First-principles data

Q: What does r2SCAN+SOC give for W on the Nb site (site 1 of 5) in Mo1 Nb14 Rh1 [No. 123] (1 of 28 replaced) (remark: doubtful: it includes the strain energy of another functional's geometry)?
A: The ΔE_sub is 0.0 eV.

Task: estimate the DFT (PBEsol) result for Lu on the La site in Ba1 La2 O6 Ru1 [No. 148] (1 of 8 replaced).
Answer: ΔE_sub 0.1 eV

Q: What does DFT (r2SCAN) give for Ir on the Pt site in Pd1 Pt2 Si4 [No. 166] (1 of 8 replaced)?
A: The ΔE_sub is -0.2 eV.

Q: What does DFT (PBEsol) give for Na on the Cd site in chalcopyrite cadmium tin phosphide (1 of 10 replaced)?
A: The ΔE_sub is 0.9 eV.

Task: estimate the PET-OMat-S (machine-learned potential) result for Rh on the Co site in Co1 Hf1 In1 Ir1 [No. 216] (1 of 8 replaced).
Answer: ΔE_sub -0.9 eV

Q: What does MS0 give for In on the Ge site in Ge1 Hf2 [No. 140] (1 of 8 replaced) (remark: doubtful: it includes the strain energy of another functional's geometry)?
A: The ΔE_sub is 2.0 eV.

Task: estimate the DFT (r2SCAN) result for P on the As site (9-fold site) in As4 Ca1 Rh6 [No. 187] (1 of 12 replaced).
Answer: ΔE_sub -0.7 eV

Q: What does hybrid DFT (HSE06) give for Te on the Se site (site 3 of 4) in a sheet of Pt1 S1 Se1 (1 of 12 replaced) (remark: doubtful: it includes the strain energy of another functional's geometry)?
A: The ΔE_sub is 0.2 eV.

Q: What does DFT (LDA) give for Zn substituting for Ga in In2GaSb3 [C2/m] (1 in 4) (remark: doubtful: it includes the strain energy of another functional's geometry)?
A: The ΔE_sub is 0.2 eV.

Task: estimate the DFT (r2SCAN) result for Sn on the Ga site in Ga1 Pd5 Y1 [No. 123] (1 of 4 replaced).
Answer: ΔE_sub 0.2 eV

Task: estimate the r2SCAN+D3(BJ) result for V substituting for Ti (site 1 of 2) in hexagonal BaTiO3 [P63/mmc] (1 in 6) (remark: doubtful: the cell's symmetry or starting geometry may have kept it from a lower structure).
Answer: ΔE_sub 2.4 eV

Task: estimate the DFT (r2SCAN) result for Hf substituting for Pd in L12 PdCu3 [Pm-3m] (1 in 8).
Answer: ΔE_sub 0.5 eV

Q: What does DFT (r2SCAN) give for Ag substituting for Cu (3-fold site) in Ca2LaCu4Si4 [C2/m] (1 in 12)?
A: The ΔE_sub is 0.3 eV.

Q: What does DFT (PBEsol) give for Sn on the Al site (14-fold site) in Al8 Lu1 Mn4 [No. 12] (1 of 16 replaced)?
A: The ΔE_sub is 0.6 eV.

Task: estimate the hybrid DFT (HSE06) result for Ru substituting for Zn in chalcopyrite ZnGeP2 [I-42d] (1 in 8) (remark: doubtful: it includes the strain energy of another functional's geometry).
Answer: ΔE_sub 1.3 eV

Task: estimate the hybrid DFT (HSE06) result for Zn on the Al site in Al1 Ca2 Rh3 [No. 166] (1 of 4 replaced).
Answer: ΔE_sub 1.1 eV